| crystal | symmetry | method | mean first-shell distance at the Rb site [angstrom] |
|---|---|---|---|
| Ga1 O3 Rb3 | C2/m | PBEsol | 2.937 |
| N2 O3 Rb2 S3 | Pm | PBEsol | 3.507 |
| O1 Rb2 S3 Y2 | Pm | r2SCAN | 3.211 |